formula, space group, system, method, density of states within about 0.4 eV of the Fermi level [states/eV per atom]
Nb2SSe7W2, Pm, -, GFN1-xTB (tight binding), 0.581
Al8Cu2IrPt, P422, -, PW91, 0.394
AlAsGaN, R3m, "Hg at the Al position (Hg(Al)), 1 of 7 replaced", GGA-PBE, 0.132
N3Nb4Ta2, C2/m, -, SCAN, 0.375